Simulation summary

Formula; Case; Method; Remark; Result
Hf0.5Zr0.5O2 in the polar orthorhombic Pca2_1 structure with Gd replacing 6.25% and Ti replacing 3.12% of the cations, charge-balanced by vacancies on 1.56% of the O sites; cell and ions relaxed to zero stress, single Zr15Hf14Gd2TiO63 SQS cell, single-domain state, 1 along the long axis, 3 along P measured from the fluorite phase; hybrid DFT (HSE06); "not checked against measurements; uncertain, as one strain is very soft"; "piezoelectric constant d31 -18.9 pm/V; piezoelectric constant d32 -2.6 pm/V; piezoelectric constant d15 -12.9 pm/V; piezoelectric constant d24 5.2 pm/V"
Li/Ta co-substituted wurtzite GaN with cation-site fractions of 16.7% Li and 16.7% Ta; cell and ions relaxed to zero stress, one Ga32Li8Ta8N48 SQS cell, single ferroelectric domain; DFT (PBEsol); "the same calculation in r2SCAN+rVV10 missed its lab check; the gap is narrow, which makes responses unsure"; "piezoelectric constant d31 -3.3 pm/V; piezoelectric constant d15 -3.3 pm/V"